r2SCAN+rVV10 predicts that the reaction Si4H10(g) → Si2H5* + Si2H5* (dissociative adsorption) at two bonded surface atoms (bare Si and bare Si) on hydrogen-passivated silicon (110) surface outside the reaction site (periodic surface cell, 1.25 nm²) has a ZPE shift of the initial-state adsorption energy (before reaction) of -0.01 eV and a zero-point vibrational contribution to the energy of reaction, with the separated reactants as the zero of energy and the product as the final state of 0.04 eV.

r2SCAN+rVV10 predicts that the reaction SiHCl(g) → SiHCl* (addition to dangling bonds; the Si atom bridges the two sites) at two neighbouring top atoms (bare C and bare C) on 4H-SiC(0001̄) with all other sites capped by H (periodic surface cell, 0.98 nm²) (remark: one of the step's bonds has already formed) has a ZPE shift of the initial-state adsorption energy (before reaction) of 0.09 eV.

r2SCAN+rVV10 predicts that the reaction O-H* + SiH2Cl2 → O-SiH2Cl* + HCl (first ligand exchange) on wurtzite-phase ZnO(0001) ALD starting surface with 5.6 bridging hydroxyls (OH) per nm² (periodic surface cell, 1.08 nm²) (remark: a more strongly bound state lies off this path; the polar slab has an unscreened field) has a ZPE shift of the initial-state adsorption energy (before reaction) of 0.09 eV.

r2SCAN+rVV10 predicts that the etch step *HfF4 + HCl(g) → *HfF4-Cl + H (on 1 O) (HCl splitting its H-Cl bond) on a-HfO₂ with 6.7 F/nm² (initial bond lengths at one Hf site: Hf–O 1.96, 2.03, 2.03 Å, Hf–F 2.16, 2.18, 2.25, 2.43 Å, cell area 1.19 nm²) (remark: one patch of a glass that a learned potential made; one site of one small amorphous model; the surface is metastable, as it has a lower form) has a zero-point energy change upon adsorption prior to reaction of 0.05 eV.

r2SCAN+rVV10 predicts that the reaction Mg(C5H5)2(g) → MgC5H5* + C5H5* (dissociative adsorption; MgC5H5 goes to the As atom and C5H5 to the Al atom) at two bonded surface atoms (bare Al and bare As) on clean AlAs (110) (periodic surface cell, 1.36 nm²) has a ZPE shift of the initial-state adsorption energy (before reaction) of 0.00 eV.

r2SCAN+rVV10 gives the reaction Ru(EtCp)2 → C14H17Ru* + H* (dissociative adsorption) on bare Ru(0001) (1.01 nm² cell) a ZPE shift of the initial-state adsorption energy (before reaction) of -0.01 eV and a zero-point vibrational contribution to the energy of reaction, with the separated reactants as the zero of energy and the product as the final state of -0.19 eV.

r2SCAN+rVV10 predicts that the ligand transfer O* + SiF4 → O-SiF3* + F*, which hands F to a top In atom (originally bonded to 5 O) on clean In₂O₃(111) slab with the bixbyite structure (1.78 nm^2 surface supercell) has a zero-point energy change upon adsorption prior to reaction of 0.03 eV.

r2SCAN+rVV10 predicts that the reaction O-GaMe2* + O → O-GaMe(CH2)* + OH (hydrogen abstraction by a radical; following O-H* + GaMe3 → O-GaMe2* + CH4; the grafted Ga is bonded to one O and one OH of the surface) on α-cristobalite SiO₂(101) at a hydroxyl coverage of 4.9 nm⁻² (one OH per silanol Si) (slab area 1.63 nm² per cell) (remark: no other adsorption site was searched) has a ZPE(adsorbed pre-reaction complex) − ZPE(separated reactants) of 0.03 eV.

r2SCAN+rVV10 gives the reaction H2O(g) → OH* + H* (dissociative adsorption; OH goes to the Al atom and H to the N atom) at two bonded surface atoms (bare Al and bare N) on clean AlN (112̄0) (periodic surface cell, 1.07 nm²) a ZPE shift of the initial-state adsorption energy (before reaction) of 0.11 eV.

r2SCAN+rVV10 predicts that the etch step (*Ge)(*Si)SiCl2 + Cl2(g) → (*Si)SiCl3 + *GeCl (Cl2 breaking the Si-Ge back bond; once the site has reacted with 1 Cl2) on Si₀.₅Ge₀.₅(100) (2×1) reconstruction with one Cl on each atom of the dimers (1.22 nm^2 surface supercell) (remark: includes the strain of a crowded layer; one random arrangement of the alloy) has a zero-point energy change upon adsorption prior to reaction of 0.01 eV and a difference in zero-point vibrational energy between the product and the separated reactants of 0.04 eV.

r2SCAN+rVV10 gives the reaction Hf(NMe2)4 → Hf(NMe2)3* + NMe2* (dissociative adsorption) on bare rutile TiO2(110) (periodic surface cell, 1.15 nm²) (remark: charge probably enters the slab's conduction band, so it's sensitive to the k-mesh and method; sensitive to the slab's thickness) a ZPE shift of the initial-state adsorption energy (before reaction) of -0.01 eV.

r2SCAN+rVV10 gives the ligand transfer F* + Al(CH3)3 → CH3* + AlF(CH3)2, which hands CH3 to a top Sr atom (originally bonded to 7 F) on SrF₂(111) surface (1.29 nm^2 surface supercell) a zero-point energy change upon adsorption prior to reaction of 0.09 eV.

r2SCAN+rVV10 gives the reaction Si2H6(g) → SiH3* + SiH3* (dissociative adsorption) at the two atoms of one dimer (bare Ge and bare Ge) on otherwise Cl-passivated Ge(001)-2×1 surface (periodic surface cell, 2.56 nm²) a ZPE shift of the initial-state adsorption energy (before reaction) of 0.05 eV and a zero-point vibrational contribution to the energy of reaction, with the separated reactants as the zero of energy and the product as the final state of 0.07 eV.

r2SCAN+rVV10 predicts that the ligand transfer F* + Hhfac → hfac* + HF, which hands hfac to a top Zn atom (originally bonded to 5 F) on ZnF₂(110) surface (1.65 nm^2 surface supercell) has a zero-point energy change upon adsorption prior to reaction of 0.01 eV.

r2SCAN+rVV10 predicts that the etch step CH3F(g) → CH2 (on 3 W) + F (on 1 W) + H (on 3 W) (CH3F breaking its C-F bond) on bare WC(0001), ending in W (0.88 nm^2 surface supercell) has a zero-point energy change upon adsorption prior to reaction of 0.04 eV and a difference in zero-point vibrational energy between the product and the separated reactants of -0.22 eV.

r2SCAN+rVV10 gives the reaction AlCl3(g) → AlCl2* + Cl* (dissociative adsorption; AlCl2 goes to the Ga adatom and Cl to the Ga rest atom) at an adatom and the nearest rest atom (bare Ga and bare Ga) on 2×2 Ga adatom structure of clean GaN(0001) (periodic surface cell, 1.05 nm²) a ZPE shift of the initial-state adsorption energy (before reaction) of 0.03 eV.

r2SCAN+rVV10 gives the etch step (*N)2GeF2 + HCl(g) → (*N)GeClF2 + *NH (HCl breaking the Ge-N back bond; once the site has reacted with 1 HF; Ge in place of the reacting Si atom; the site also has a dative bond to *NH2) on β-Si₃N₄(0001) surface with 6.0 NH₂ groups and 6.0 NH groups per nm² (supercell cross-section 1.50 nm²) (remark: a lower adsorbed state, with the proton already passed, may exist; a proton is already shared or passed in the adsorbed state) a zero-point energy term in the adsorption energy of the pre-reaction complex of 0.12 eV.

r2SCAN+rVV10 gives the ligand transfer F* + TiCl4 → Cl* + TiFCl3, which hands Cl to the added Zr atom (originally bonded to 6 F) on β-ZrF₄(100) with one extra ZrF₄ unit (1.54 nm^2 surface supercell) a zero-point energy change upon adsorption prior to reaction of 0.04 eV and a difference in zero-point vibrational energy between the separated products and the separated reactants of 0.00 eV.

r2SCAN+rVV10 predicts that the etch step HBr(g) → Br (on 1 Ga) + H (on 1 OH) (HBr splitting its H-Br bond, starting over Ga and O) on hydroxylated β-Ga2O3(010), with 5.8 terminal OH and 5.8 bridging OH per nm² (supercell cross-section 1.37 nm²) has a zero-point energy term in the adsorption energy of the pre-reaction complex of 0.04 eV and a zero-point energy difference, product minus isolated reactants of 0.18 eV.

r2SCAN+rVV10 gives the ligand transfer Cl* + Hhfac → hfac* + HCl, which hands hfac to a top Mg atom (originally bonded to 5 Cl) on MgCl₂(101̄4) surface (1.56 nm^2 surface supercell) a zero-point energy change upon adsorption prior to reaction of 0 eV and a difference in zero-point vibrational energy between the separated products and the separated reactants of -0.16 eV.

r2SCAN+rVV10 predicts that the reaction HfCl4 → HfCl3* + Cl* (dissociative adsorption) on bare TiN(100) (1.16 nm² cell) has a ZPE shift of the initial-state adsorption energy (before reaction) of 0.04 eV.

r2SCAN+rVV10 gives the reaction O-H* + Ta(NMe2)5 → O-Ta(NMe2)4* + HNMe2 (first ligand exchange) on amorphous Ta₂O₅ with a surface OH concentration of 4.7 per nm² (periodic surface cell, 1.27 nm²) (remark: one patch of a glass that a learned potential made) a ZPE shift of the initial-state adsorption energy (before reaction) of 0.01 eV and a zero-point vibrational contribution to the energy of reaction, from isolated reactants to isolated products of 0.03 eV.

r2SCAN+rVV10 predicts that the reaction (O)2AlEt* + H2O → (O)2Al(OH)* + C2H6 (co-reactant's ligand exchange; following O-H* + AlEt3 → O-AlEt2* + C2H6 and then O-H* + O-AlEt2* → (O)2AlEt* + C2H6; the grafted Al is bonded to one Al, two O and one OH of the surface) on (0001)-oriented α-Al₂O₃ with a hydroxylated surface, 15.3 bridge-bonded OH per nm² (periodic surface cell, 1.37 nm²) has a ZPE shift of the initial-state adsorption energy (before reaction) of 0.09 eV and a zero-point vibrational contribution to the energy of reaction, from isolated reactants to isolated products of 0.07 eV.

r2SCAN+rVV10 predicts that the reaction Mo(CO)6 → Mo(CO)5* + CO* (dissociative adsorption) on pristine Cu(111) surface (periodic surface cell, 0.88 nm²) has a ZPE shift of the initial-state adsorption energy (before reaction) of -0.06 eV and a zero-point vibrational contribution to the energy of reaction, with the separated reactants as the zero of energy and the product as the final state of -0.04 eV.

r2SCAN+rVV10 predicts that the ligand transfer F* + Hacac → acac* + HF, which hands acac to the added Al atom (originally bonded to 5 F) on α-AlF3(01-12) with one added AlF3 unit (1.92 nm² cell) has a zero-point energy change upon adsorption prior to reaction of 0.03 eV and a difference in zero-point vibrational energy between the separated products and the separated reactants of -0.11 eV.